Simulation summary

According to PET-MAD-S 1.6 (machine-learned potential), cubic BAs (F-43m) (+1.5% uniaxial strain along [001]) has a lowest ω_opt(Γ) (< 0 if imaginary) of 667.6 cm⁻¹.
According to GGA-PBEsol, TaFePtPd (I-4m2, tetragonal) ((001) in-plane biaxial strain of -2%) has a lowest ω_opt(Γ) (< 0 if imaginary) of 118.8 cm⁻¹.